Formula; Case; Functional; Remark; Result
reaction Mo(EtCp)2* → Mo(cyclo[C(CH2CH2)CHCHCHCH])(EtCp)* + H* on Mo(110); -; harmonic transition-state theory on RPBE//rev-vdW-DF2; -; "log10 of the forward rate constant in s⁻¹ (200 °C) 4.3; log10 of the forward rate constant in s⁻¹ (300 °C) 5.8; log10 of the forward rate constant in s⁻¹ (400 °C) 6.8; log10 of the backward rate constant in s⁻¹ (300 °C, per site at unit coverages) 6.1"
the reaction NH3* → NH2* + H* on Rh(111) precovered with 3.0 CH2CHCH2 per nm²; 1.01 nm² cell; harmonic transition-state theory on optB88-vdW//rev-vdW-DF2; the same calculation in rev-vdW-DF2 missed its lab check on clean surfaces' barriers; "log10 of the forward rate constant in s⁻¹ (200 °C) 2.9; log10 of the forward rate constant in s⁻¹ (300 °C) 4.8; log10 of the forward rate constant in s⁻¹ (400 °C) 6.2; log10 of the backward rate constant in s⁻¹ (300 °C, per site at unit coverages) 4.3; log10 of the reaction probability per collision from the gas (300 °C, if the layer doesn't block it) -5.5"
the reaction TiCl4* + SiI3* → TiCl3* + SiClI3* on Si-terminated C54-TiSi2(111); -; harmonic transition-state theory on rev-vdW-DF2; "this method missed its lab check on barriers; further bonds break past the saddle"; "log10 of the forward rate constant in s⁻¹ (200 °C, per site at unit coverages) 3.7; log10 of the forward rate constant in s⁻¹ (300 °C, per site at unit coverages) 5.5; log10 of the forward rate constant in s⁻¹ (400 °C, per site at unit coverages) 6.7; log10 of the backward rate constant in s⁻¹ (300 °C, per site at unit coverages) 13.1"
Mo(NH)(CO)3* → Mo(NH)(CO)2* + CO* on the Mo/N-terminated β-Mo2N(001) surface; -; harmonic transition-state theory on rev-vdW-DF2; "this method missed its lab check on barriers; only an estimate, as no saddle converged"; "log10 of the forward rate constant in s⁻¹ (200 °C) 8.9; log10 of the forward rate constant in s⁻¹ (300 °C) 9.6; log10 of the forward rate constant in s⁻¹ (400 °C) 10.1; log10 of the backward rate constant in s⁻¹ (300 °C, per site at unit coverages) 8.3"
the reaction CH4* → CH3* + H* on Pt(111); -; harmonic transition-state theory on optB88-vdW//rev-vdW-DF2; the same calculation in rev-vdW-DF2 missed its lab check on barriers; "log10 of the forward rate constant in s⁻¹ (200 °C) 4.1; log10 of the forward rate constant in s⁻¹ (300 °C) 5.3; log10 of the forward rate constant in s⁻¹ (400 °C) 6.2; log10 of the backward rate constant in s⁻¹ (300 °C, per site at unit coverages) 6.1; log10 of the reaction probability per collision from the gas (300 °C) -5.8"
dissociation of adsorbed AlH(CH3)2Cl into Al(CH3)2Cl* and H* on Al-terminated RuAl(100); -; harmonic transition-state theory on optB88-vdW//rev-vdW-DF2; the same calculation in rev-vdW-DF2 missed its lab check on barriers; "log10 of the forward rate constant in s⁻¹ (200 °C) 6.6; log10 of the forward rate constant in s⁻¹ (300 °C) 7.7; log10 of the forward rate constant in s⁻¹ (400 °C) 8.5; log10 of the backward rate constant in s⁻¹ (300 °C, per site at unit coverages) 9.9"
the reaction IrCl* + H* → Ir* + HCl* on Ir(111); -; harmonic transition-state theory on optB88-vdW//rev-vdW-DF2; "the same calculation in rev-vdW-DF2 missed its lab check on barriers; only an estimate, as no saddle converged"; "log10 of the forward rate constant in s⁻¹ (200 °C, per site at unit coverages) -7.7; log10 of the forward rate constant in s⁻¹ (300 °C, per site at unit coverages) -4.0; log10 of the forward rate constant in s⁻¹ (400 °C, per site at unit coverages) -1.4; log10 of the backward rate constant in s⁻¹ (300 °C, per site at unit coverages) 12.6"
the reaction SiHI* → SiH* + I* on Ni/Si-terminated NiSi(010) (axes b < a < c); -; harmonic transition-state theory on rev-vdW-DF2; this method missed its lab check on barriers; "log10 of the forward rate constant in s⁻¹ (200 °C) 11.0; log10 of the forward rate constant in s⁻¹ (300 °C) 11.3; log10 of the forward rate constant in s⁻¹ (400 °C) 11.5; log10 of the backward rate constant in s⁻¹ (300 °C, per site at unit coverages) 8.1"